Simulation summary

monoclinic zirconia, Os_Zr, charge -1, spin 1/2, about C1 symmetry, nucleus: Zr with 7 O at 2.06 to 2.26 Å, 3.19 Å from the atom with the most spin; HSE (remark: hardly checked against measurements for such a metal; the isotropic part is numerically unsure by about 3 MHz; the isotropic part lacks core polarization); ⁹¹Zr isotropic hyperfine coupling constant: -12.5 MHz